DFT results

Ru2PdPt (#10)
functional: r²SCAN
ΔHf: 0.02 eV atom⁻¹

BaCe4O6 (Cmcm)
functional: PBEsol
ΔHf: -3.02 eV atom⁻¹

FeCoAlB (#216)
functional: r²SCAN
ΔHf: 0.10 eV atom⁻¹

TiNb2MoO10 (#10)
functional: rev-vdW-DF2
ΔHf: -2.63 eV atom⁻¹

α-lead(IV) oxide
functional: r²SCAN
ΔHf: -0.96 eV atom⁻¹
lab value: formation enthalpy -265.8 kJ/mol, or -0.9183 eV/atom (α, 298 K)

ScSiSb (#129)
functional: r²SCAN
ΔHf: -0.48 eV atom⁻¹

Cu17Te3S10 (C2)
functional: r²SCAN
ΔHf: -0.21 eV atom⁻¹

SrPt2Si2 (#129)
functional: r²SCAN
ΔHf: -0.97 eV atom⁻¹

Ti4Cu2Au3C3 (#194)
functional: r²SCAN
ΔHf: -0.57 eV atom⁻¹

GdAs23Te12Se24 (#8)
functional: r2SCAN+D3
ΔHf: -0.15 eV atom⁻¹

TiRu7O16 (#71)
functional: r²SCAN
ΔHf: -1.44 eV atom⁻¹

V2Ni2Pt (#12)
functional: r²SCAN
ΔHf: -0.30 eV atom⁻¹